Simulation summary

NbS2 (R-3m, no. 166), at p = 1.5 GPa; HSE06+D3(BJ); density of electronic states g(E) within roughly 0.2 eV on either side of the Fermi level 0.442 states/eV per atom; avg. Fermi velocity vF 5.822 10⁵ m/s
Sc2HfN2 (Immm, no. 71); DFT-LDA; density of electronic states g(E) within roughly 0.2 eV on either side of the Fermi level 0.506 states/eV per atom
CaNiGeH (P4/nmm); BEEF-vdW; density of electronic states g(E) within roughly 0.2 eV on either side of the Fermi level 0.348 states/eV per atom
Zr2O (P-3m1); DFT (PBEsol); density of electronic states g(E) within roughly 0.2 eV on either side of the Fermi level 0.329 states/eV per atom; avg. Fermi velocity vF 4.792 10⁵ m/s
Pb2ZnSnSe4 (P2/m, no. 10); rev-vdW-DF2; density of electronic states g(E) within roughly 0.2 eV on either side of the Fermi level 0.085 states/eV per atom
CoIn4 (Pm-3m, no. 221); LAK; density of electronic states g(E) within roughly 0.2 eV on either side of the Fermi level 0.392 states/eV per atom
CrSnO2 (P6_3/mmc, no. 194), biaxially strained by +1.5% in the (11-20) plane; DFT (PBEsol) (remark: doubtful: the average over energy may be far from the value at the Fermi level itself, and can even change the other way); density of electronic states g(E) within roughly 0.2 eV on either side of the Fermi level 0.169 states/eV per atom; spin polarization around the Fermi energy 42.34 %
LaZnAl (Imm2, no. 44), biaxially strained by +2% in the (001) plane; WC; density of electronic states g(E) within roughly 0.2 eV on either side of the Fermi level 0.486 states/eV per atom
TaRu5Si4 (P4/mmm, no. 123), at p = 2 GPa; AM05+SOC; density of electronic states g(E) within roughly 0.2 eV on either side of the Fermi level 0.369 states/eV per atom
Ta4CuPtAl4 (Amm2, no. 38); r2SCAN meta-GGA; density of electronic states g(E) within roughly 0.2 eV on either side of the Fermi level 0.514 states/eV per atom
Hf2Ta2CN3 (Cmmm); DFT-LDA; density of electronic states g(E) within roughly 0.2 eV on either side of the Fermi level 0.314 states/eV per atom
Ta3Ru (Pm-3n, no. 223); HSEsol+SOC; density of electronic states g(E) within roughly 0.2 eV on either side of the Fermi level 0.478 states/eV per atom
PtZn (P4/nmm, no. 129); r2SCAN+SOC; density of electronic states g(E) within roughly 0.2 eV on either side of the Fermi level 0.380 states/eV per atom; avg. Fermi velocity vF 6.433 10⁵ m/s
WCu5 (R32, no. 155), with the lattice vectors of WPt5; vdW-DF-cx (remark: doubtful: the cells may be in different spin or electronic states, so their differences needn't come from the stated change); density of electronic states g(E) within roughly 0.2 eV on either side of the Fermi level 1.052 states/eV per atom
Y2AlSi2 (Immm, no. 71); vdW-DF3-opt1; density of electronic states g(E) within roughly 0.2 eV on either side of the Fermi level 0.493 states/eV per atom
L12 Pt3Ga (Pm-3m, no. 221); HSE06 hybrid DFT; density of electronic states g(E) within roughly 0.2 eV on either side of the Fermi level 0.543 states/eV per atom; avg. Fermi velocity vF 4.206 10⁵ m/s
NiAg (R-3m, no. 166); DFT (PBEsol); density of electronic states g(E) within roughly 0.2 eV on either side of the Fermi level 1.136 states/eV per atom; avg. Fermi velocity vF 2.612 10⁵ m/s; spin polarization around the Fermi energy -67.33 %; modulus of rigidity (Hill average) 50.71 GPa; aggregate Young's modulus Y (VRH) 137.1 GPa; elastic modulus C11 250.0 GPa
NbAuPd (Cmme, no. 67); HSE06 hybrid DFT; density of electronic states g(E) within roughly 0.2 eV on either side of the Fermi level 0.459 states/eV per atom
L12 TiIr3, at p = 2 GPa; HSE12; density of electronic states g(E) within roughly 0.2 eV on either side of the Fermi level 0.413 states/eV per atom; avg. Fermi velocity vF 6.344 10⁵ m/s
Pd5Ni (P4/mmm, no. 123); r2SCAN meta-GGA; density of electronic states g(E) within roughly 0.2 eV on either side of the Fermi level 1.124 states/eV per atom; spin polarization around the Fermi energy -56.51 %; maximum local spin moment 1.099 Bohr magnetons
LaRh2Si2N (I4/mmm, no. 139); HSE06 hybrid DFT; density of electronic states g(E) within roughly 0.2 eV on either side of the Fermi level 0.254 states/eV per atom; modulus of rigidity (Hill average) 84.24 GPa; aggregate Young's modulus Y (VRH) 219.1 GPa; elastic modulus C11 257.9 GPa; elastic modulus C12 144.2 GPa; elastic modulus C13 122.0 GPa
SrAg2Ga (R-3m, no. 166), uniaxial strain ε = -0.8% along [1-100]; r2SCAN+D3(BJ)-ATM; density of electronic states g(E) within roughly 0.2 eV on either side of the Fermi level 0.466 states/eV per atom; avg. Fermi velocity vF 7.060 10⁵ m/s; total energy per atom referenced to zero strain 0.428 meV atom⁻¹; tension-positive uniaxial stress -0.664 GPa
CaRu3SnGe (P-6m2, no. 187); mBEEF; density of electronic states g(E) within roughly 0.2 eV on either side of the Fermi level 0.927 states/eV per atom; spin polarization around the Fermi energy -36.68 %; maximum local spin moment 0.683 Bohr magnetons
CuHf2As3 (P-4m2, no. 115); r2SCAN+SOC; density of electronic states g(E) within roughly 0.2 eV on either side of the Fermi level 0.341 states/eV per atom